Computed values

We ran HSE06 on a Mg2Au3Ag3(010) slab (Immm, orthorhombic) (9.6-Å-thick slab) (remark: doubtful) and found that its D(E) averaged from about 0.2 eV below to about 0.2 eV above EF is 0.263 states/eV per atom.

When a ZrTiN(001) slab (C2/m, monoclinic) (14.8-Å-thick slab) is calculated with r2SCAN+SOC, the D(E) averaged from about 0.2 eV below to about 0.2 eV above EF is 0.818 states/eV per atom.

We ran HSEsol on a CaZn3Al(100) slab (I4mm, tetragonal) (4.2-Å-thick slab) and found that its D(E) averaged from about 0.2 eV below to about 0.2 eV above EF is 0.442 states/eV per atom.

We ran r²SCAN on the (10-10) surface of CoNi2Ga6 (P-3m1) (10.4 Å film) and found that its D(E) averaged from about 0.2 eV below to about 0.2 eV above EF is 0.521 states/eV per atom.

When a Sn6AsTe3S2(010) slab (C2/m, monoclinic) (12.7-Å-thick slab) is calculated with r2SCAN+SOC, the D(E) averaged from about 0.2 eV below to about 0.2 eV above EF is 0.297 states/eV per atom.

We ran r2SCAN+D3(BJ) on a La8PtAu2(110) slab (C2/m, monoclinic) (10.0-Å-thick slab) and found that its D(E) averaged from about 0.2 eV below to about 0.2 eV above EF is 1.302 states/eV per atom.

We ran PBEsol on a V3W(001) slab (Cmcm, orthorhombic) (4.3-Å-thick slab) and found that its D(E) averaged from about 0.2 eV below to about 0.2 eV above EF is 1.585 states/eV per atom.

We ran LDA on Co3PtPd (R3m) and found that its D(E) averaged from about 0.2 eV below to about 0.2 eV above EF is 1.050 states/eV per atom, its spin polarization ratio near the Fermi energy is -67.01 % and its highest spin moment of any atom is 1.811 μB.

When Pt2B (P6_3/mmc, hexagonal) is calculated with HSE06, the D(E) averaged from about 0.2 eV below to about 0.2 eV above EF is 0.479 states/eV per atom.

We ran LDA on a (110) film of IrRh4 (about 8 Å thick ({210} on the underlying cubic axes), with Pt for the outermost Rh) and found that its D(E) averaged from about 0.2 eV below to about 0.2 eV above EF is 1.316 states/eV per atom.

When a Ti2Ga5(100) slab (P4/mbm, tetragonal) (9.0-Å-thick slab) is calculated with r2SCAN+SOC, the D(E) averaged from about 0.2 eV below to about 0.2 eV above EF is 0.744 states/eV per atom.

We ran PBEsol on a Pd4Au(001) slab (Immm, orthorhombic) (20.8-Å-thick slab) and found that its D(E) averaged from about 0.2 eV below to about 0.2 eV above EF is 1.868 states/eV per atom.

We ran PBEsol on a MgMnSi(100) slab (P4/nmm, tetragonal) (7.6-Å-thick slab) and found that its D(E) averaged from about 0.2 eV below to about 0.2 eV above EF is 0.650 states/eV per atom, its spin polarization ratio near the Fermi energy is -8.62 % and its highest spin moment of any atom is 2.595 μB.

We ran v2-sregTM on a ZrAu2Al2(100) slab (P4/nmm, tetragonal) (4.1-Å-thick slab) and found that its D(E) averaged from about 0.2 eV below to about 0.2 eV above EF is 0.771 states/eV per atom.

We ran HSE06 on a Cu4Al3(11-20) slab (R3m, rhombohedral) (5.4-Å-thick slab) and found that its D(E) averaged from about 0.2 eV below to about 0.2 eV above EF is 0.323 states/eV per atom.

We ran rMS-RPBEl on a LaCuCoP2(100) slab (I-4m2, tetragonal) (7.9-Å-thick slab) and found that its D(E) averaged from about 0.2 eV below to about 0.2 eV above EF is 0.607 states/eV per atom.

We ran r²SCAN on the (100) surface of Y5Fe2 (C2/c) (7.7 Å film) and found that its D(E) averaged from about 0.2 eV below to about 0.2 eV above EF is 1.118 states/eV per atom.

We ran LDA on a Ti3Fe2Ga(101) slab (P4/mmm, tetragonal) (8.3-Å-thick slab) and found that its D(E) averaged from about 0.2 eV below to about 0.2 eV above EF is 0.855 states/eV per atom.

We ran HSE06 on a MgTi4O8(001) slab (F-43m, cubic) (12.6-Å-thick slab) and found that its D(E) averaged from about 0.2 eV below to about 0.2 eV above EF is 0.140 states/eV per atom.

We ran HSE06 on a BaSr2Pd2(100) slab (Cmc2_1, orthorhombic) (6.7-Å-thick slab) and found that its D(E) averaged from about 0.2 eV below to about 0.2 eV above EF is 0.600 states/eV per atom.

We ran r²SCAN on a (10-10)-oriented film of Pd2AuCuSn4 (≈11 Å thick, Sn → Sb substitution at the outermost Sn sites) and found that its D(E) averaged from about 0.2 eV below to about 0.2 eV above EF is 0.472 states/eV per atom.

When a VRh2Pt(100) slab (Ama2, orthorhombic) (6.5-Å-thick slab) is calculated with MS1, the D(E) averaged from about 0.2 eV below to about 0.2 eV above EF is 1.174 states/eV per atom.

When a CrIr(110) slab (P4/mmm, tetragonal) (13.1-Å-thick slab) is calculated with r²SCAN (remark: doubtful: the cells may be in different spin or electronic states, so their differences needn't come from the stated change), the D(E) averaged from about 0.2 eV below to about 0.2 eV above EF is 0.969 states/eV per atom.

When FeBi2 (I4/mcm) is calculated with HSE06, the D(E) averaged from about 0.2 eV below to about 0.2 eV above EF is 0.415 states/eV per atom, the spin polarization ratio near the Fermi energy is -17.01 % and the highest spin moment of any atom is 3.074 μB.